Computed values

compound	space group	system	functional	remark	result
Al5N3As2	I4/mmm	-	r2SCAN+D4	-	density of states N(E) averaged over approximately EF ± 0.2 eV 0.119 states/eV per atom
In5Ni2Zr	I4/mmm	+1.5% biaxial strain in the (001) plane	vdW-DF2	-	density of states N(E) averaged over approximately EF ± 0.2 eV 0.474 states/eV per atom; strain-induced change in total energy 2.591 meV atom⁻¹; mean biaxial stress (tension positive) 1.273 GPa
MnSeTe	P3m1	-	TASK	-	density of states N(E) averaged over approximately EF ± 0.2 eV 0.356 states/eV per atom; mean magnitude of the group velocity on the Fermi surface 5.419 10⁵ m/s; spin polarization around the Fermi energy 59.63 %; highest spin magnetic moment among all atomic sites 3.882 Bohr magnetons
AuNb2	I4/mcm	-	LDA	-	density of states N(E) averaged over approximately EF ± 0.2 eV 0.961 states/eV per atom
AgBi2PbTe4	P2/m	at 2 GPa	PBEsol+D3(BJ)	doubtful	density of states N(E) averaged over approximately EF ± 0.2 eV 0.445 states/eV per atom
HfN2SiZr4	P-6m2	+1.2% biaxial strain in the (0001) plane	HSE12s	-	density of states N(E) averaged over approximately EF ± 0.2 eV 0.542 states/eV per atom
Mo2NbS3Se3	Cm	-	rev-vdW-DF2	-	density of states N(E) averaged over approximately EF ± 0.2 eV 0.357 states/eV per atom
CaAg2	Imma	-	PBEsol	-	density of states N(E) averaged over approximately EF ± 0.2 eV 0.374 states/eV per atom